YAgAu₂ (space group Pmmn) by DFT-r2SCAN => free-carrier plasma energy without interband screening 5.13 eV, lowest bare plasma energy over all polarisations 4.62 eV, energy of the lowest plasmon mode 11.25 eV, Q_LSP (−ε′/ε″) at 633 nm 0.99, solar energy absorption of an opaque layer 32 %, visible light transmission (VLT) through a 10 nm film 37 %
TlCo₃O₆ (space group C2/m) by r²SCAN+U => K_0 140 GPa